[r2SCAN meta-GGA] iron cobalt indium nitride FeCo₂InN (space group No. 123): magnetic moment = 0.87 μB/atom
[r²SCAN+U] CoPdTeO₆ (space group No. 163): magnetic moment = 0.00 μB/atom
[r2SCAN meta-GGA] Tl2PaWO6 (space group Fm-3m): magnetic moment = 0.10 μB/atom
[r²SCAN+U+rVV10] Cs3InV2Cl9 (space group C2/m): magnetic moment = 0.00 μB/atom
[r²SCAN+U] FeOF (space group I41/a): magnetic moment = 0.00 μB/atom
[r2SCAN meta-GGA] iron cobalt germanide Fe₄CoGe₂ (space group No. 166): magnetic moment = 1.59 μB/atom
[r2SCAN meta-GGA] V4Au2CN (space group P-3m1): magnetic moment = 0.00 μB/atom
[r2SCAN meta-GGA] calcium cobalt carbide CaCoC (space group No. 2): magnetic moment = 0.08 μB/atom